First-principles data

Crystal; Symmetry; Theory; Remark; Result
rhombohedral Mg2TiSiO6; #146; PBEsol; -; static relative permittivity 13.8
trigonal Hf2ZrSSe5; #156; MACE-MPA-0+D3(BJ) (machine-learned potential); -; "Hill shear modulus 23.91 GPa; isotropic Young's modulus in the Voigt–Reuss–Hill (VRH) scheme 57.43 GPa; elastic tensor component C11 116.9 GPa; elastic tensor component C12 17.30 GPa; elastic tensor component C13 6.49 GPa; elastic tensor component C33 37.64 GPa"
hexagonal Mg4MnNi; #180; PBE; -; "a-axis length 5.240 angstrom; lattice constant c 14.01 angstrom"
tetragonal Ba2InTaO6; #123; r2SCAN; doubtful; harmonic average of the effective mass of holes over crystal directions 0.655 m_e